Calculated properties

With harmonic transition-state theory on r2SCAN+rVV10//rev-vdW-DF2, we obtain for MoI$_{4}$* dissociation into MoI$_{3}$* and I* on the Si-terminated (112) surface of tetragonal MoSi$_{2}$ with 8.1 preadsorbed Cl atoms per nm² (1.24 nm² cell) (remark: the same calculation in rev-vdW-DF2 missed its lab check on clean surfaces' barriers; the surface itself rearranges; it may split as it lands; the layer has a lower arrangement that the search missed; the layer rearranges into a higher form than its reference, and a lower one may exist; may include a further rebuilding of the surface; no saddle, and the path may rise further; may be too fast, as any rise to the separated fragments isn't counted) a log10(k$_{1}$/s⁻¹), forward step, T = 200 °C of -6.9, a log10(k$_{1}$/s⁻¹), forward step, T = 300 °C of -3.7 and a log10(k$_{1}$/s⁻¹), forward step, T = 400 °C of -1.4.

Calculations on gaseous SnCl2(OH2) (name: aquadichlorotin) with binary-encounter-Bethe (BEB) theory on G0W0 levels//ωB97X-D3(BJ) (remark: not checked against measurements) yield a k$_{ion}$ (Maxwellian electrons, k$_{BT}$ = 2 eV) of 4.2e-16 m³/s, a k$_{ion}$ (Maxwellian electrons, k$_{BT}$ = 3 eV) of 3.4e-15 m³/s, a k$_{ion}$ (Maxwellian electrons, k$_{BT}$ = 5 eV) of 2.2e-14 m³/s and a k$_{ion}$ (Maxwellian electrons, k$_{BT}$ = 10 eV) of 1.1e-13 m³/s.

Calculations on AlAs (F-43m) with Ge on 3.12% of the As sites (6.8×10²⁰ cm⁻³) (periodic array of neutral dopants, at the undoped r2SCAN lattice, no spin-orbit coupling) with LAK on r2SCAN geometries (remark: not checked against measurements) yield a mean energy of the majority-spin Ge p level in the valence band (above the valence band edge) of -0.37 eV, a bottom of the majority-spin Ge p level in the valence band (above the valence band edge) of -0.56 eV, a top of the majority-spin Ge p level in the valence band (above the valence band edge) of -0.17 eV, a filling of the majority-spin Ge p level in the valence band of 99 % and a share on Ge of the majority-spin Ge p level in the valence band of 27 %.

With LAK on r2SCAN geometries, we obtain for a Zn atom (bonded to 4 O and 1 H; to 4 O without the defect; 1.87 Å from the defect) at an O vacancy holding one H (charge +1; as H on metal; the missing O was bonded to 3 In and 2 Zn; nearest metals Zn at 1.9 Å, In at 2.1 Å, In at 2.5 Å, In at 2.7 Å and Zn at 2.7 Å) in indium zinc oxide (amorphous, 1 In per 2 Zn) (remark: such values missed their lab check; a learned potential made the glass) a ⁶⁷Zn quadrupolar coupling constant C_Q of -28.8 MHz.

With r2SCAN ΔSCF on r2SCAN+rVV10 geometries, we obtain for a C atom (in a molecule with no bond to the surface; bonded to 3 H and C; one of 2 alike) of intact adsorbed SiMe3(NEt2) on Ru(0001) slab with H adatoms in threefold fcc sites at full monolayer coverage (coverage 0.99 per nm²) (remark: its lab check passed, but had no case like this; at best metastable, as a reacted form is lower) a BE(C 1s) relative to the Fermi edge with single-line experimental calibration of 284.14 eV.

Calculations on the reaction [Mo(H$_{2}$O)$_{6}$]³⁺ + C$_{5}$H$_{7}$O$_{2}$⁻ ⇌ [Mo(C$_{5}$H$_{7}$O$_{2}$)(H$_{2}$O)$_{4}$]²⁺ + 2 H$_{2}$O in aqueous solution (ligand, in any protonation state: acetylacetonate) with ωB97M-V/C-PCM//B3LYP-D4 with no outer waters (remark: the same calculation in ωB97M-V/SMD missed its lab check) yield a binding constant expressed as log10 K at 25 °C of 34.0.

With harmonic transition-state theory on RPBE//rev-vdW-DF2, we obtain for the reaction SiH$_{2}$Cl$_{2}$* → SiHCl$_{2}$* + H* on Si-terminated IrSi(011) (axes b < a < c) precovered with 19.1 Ir per nm² (1.57 nm² cell) (remark: the surface itself rearranges; it may split as it lands; the saddle is mainly another motion than the bond's breaking; the reactant is unbound in this method, so this means little) a log10(k$_{1}$/s⁻¹), forward step, T = 200 °C of 10.1, a log10(k$_{1}$/s⁻¹), forward step, T = 300 °C of 10.4 and a log10(k$_{1}$/s⁻¹), forward step, T = 400 °C of 10.7.

Calculations on an In atom (with a share of the trapped electrons; neighbours O at 2.11, 2.11, 2.26 and 2.42 Å; nearest metal Ga at 2.74 Å; 1.66 Å from the defect) at an O vacancy with one H 3.6 Å away (charge -1; as H on metal; the missing O was bonded to 3 In and 1 Ga; the metals nearest to the vacant site are Ga at 1.3 Å, In at 1.7 Å, In at 2.6 Å, In at 2.6 Å and In at 3.7 Å) in indium gallium oxide (amorphous, 3 In per 1 Ga) with r²SCAN (remark: a learned potential made the glass; metals trap two of the electrons, and in HSE06 such forms are almost never as stable as charge +1) yield a Δn$_{s}$ in the atomic sphere relative to the same atom without the defect of 0.12.

Calculations on an F atom (in C5HF6O2, which has no bond to the surface; bonded to C; one of 6 alike) of reacted hexafluoroacetylacetone (enol) (split into C5HF6O2 (with no bond to the surface) and H (on O)) on GaN(0001) surface with 3/4 of the topmost Ga atoms terminated by OH and the remaining 1/4 by H$_{2}$O (coverage 0.95 per nm²) with r2SCAN ΔSCF on r2SCAN+rVV10 geometries (remark: not checked against measurements; the slab has an unscreened polarization field; the surface is metastable, as it has a lower form; other products may be lower) yield a ΔE$_{B}$(F 1s) vs. F bonded to C in gas-phase Hhfac, mean of 6 alike atoms of -1.58 eV, an initial-state part of the F 1s shift (relative to F bonded to C in gaseous Hhfac, a mean over 6 such atoms) of -0.69 eV and a final-state (screening) part of the F 1s shift (relative to F bonded to C in gaseous Hhfac, a mean over 6 such atoms) of -0.89 eV.

Calculations on the reaction O-Ta(NMe2)4* + H2O → O-Ta(NMe2)3(OH)* + HNMe2 (co-reactant's ligand exchange; following O-H* + Ta(NMe2)5 → O-Ta(NMe2)4* + HNMe2; the grafted Ta is bonded to one O of the surface) on hydroxylated α-Al$_{2}$O$_{3}$(0001), with 15.3 bridging OH per nm² (1.37 nm² cell) with HSE06-D3(BJ)//r2SCAN+rVV10 yield a calculated thin-slab E$_{g}$ including surface states prior to reaction of 4.08 eV, a slab HOMO energy vs. vacuum before reaction of -4.94 eV, a slab LUMO energy relative to vacuum before the reaction step of -0.86 eV, a calculated thin-slab band gap with surface states for the activated complex of 3.59 eV, a calculated HOMO–LUMO gap of the thin slab after reaction (including surface states, any gaseous by-product removed) of 4.48 eV and a vacuum-aligned highest occupied eigenvalue of the slab in the final state without any gas-phase product of -5.47 eV.

With r²SCAN, we obtain for a Zn atom (bonded to 5 O; to 4 O without the defect; 2.67 Å from the defect) at interstitial H (charge -1; as a hydroxyl; nearest metals Zn at 2.5 Å, Zn at 2.6 Å, Zn at 2.7 Å, Zn at 2.7 Å and Zn at 2.8 Å) in indium zinc oxide (amorphous, 1 In per 3 Zn) (remark: not checked against measurements; a learned potential made the glass; it may ionize in a larger cell; metals trap two of the electrons, and in HSE06 such forms are almost never as stable as charge +1; includes a lasting rearrangement of the glass; without the cell's charged background, about 0.2 eV higher per unit of positive charge; with the core hole its sign may differ) an initial-state zinc 1s core-electron binding energy minus its mean value in the film without defects of 0.21 eV and an initial-state Zn 1s core-level binding energy shift relative to the same atom in the defect-free structure of 0.02 eV.

Calculations on the band of the bend of OH bonded to Si (the highest in wavenumber of 3 such; one mode per cell) on amorphous SiO2 with 4.1 OH per nm² (1.5 nm² cell) with GGA-PBEsol (remark: such values missed their lab check in r2SCAN+rVV10; one small patch, and a learned potential made the glass) yield a harm. freq. of 1176 cm^-1.

With r2SCAN ΔSCF, we obtain for an O atom (neighbours Ga at 1.84 Å (which has 4 O), Zn at 1.93 Å (4 O), Zn at 2.03 Å (5 O), Zn at 2.04 Å (4 O); 3.05 Å from the defect) at interstitial H (charge -1; as H on metal; nearest metals Zn at 1.7 Å, Zn at 1.8 Å, Zn at 2.9 Å, Zn at 3.0 Å and Ga at 3.1 Å) in gallium zinc oxide (amorphous, 1 Ga per 5 Zn) (remark: not checked against measurements; a learned potential made the glass; usually not the lowest form at this charge; without the cell's charged background, about 0.2 eV higher per unit of positive charge) an O 1s binding energy relative to the average for oxygen in the defect-free film of 0.15 eV.

With RPBE, we obtain for an ordered alloy with silicon at a site fraction x = 1/8 on the phosphorus sublattice of InP (F-43m, no. 216) (neutral In8P7Si cell of symmetry F-43m, in shear on (111) along [11-2], other stresses relaxed) a true (Cauchy) shear stress when sheared by 42% of 3.95 GPa.

Calculations on a Ga atom (bonded to 4 O; 3.20 Å from the defect) at an O vacancy holding one H (charge +1; as H on metal; the missing O was bonded to 1 In and 2 Ga; nearest metals Ga at 1.8 Å, Ga at 1.9 Å, In at 2.4 Å, Ga at 3.2 Å and Ga at 3.5 Å) in a-InGaZnO (In:Ga:Zn = 1:4:1) with r²SCAN (remark: such values missed their lab check; a learned potential made the glass) yield a ⁷¹Ga quadrupole coupling constant (C_Q) of -13.8 MHz and a quadrupole asymmetry parameter η of 0.41.

Calculations on Sn replacing Si at the (211) twin in C11b-structured WSi$_{2}$ (substituting for Si 1.2 Å from the boundary plane, one solute atom per 0.85 nm²) with r²SCAN (remark: not checked against measurements) yield a ΔE$_{seg}$ from a substitutional site in bulk WSi$_{2}$ (negative = attractive) of -0.19 eV.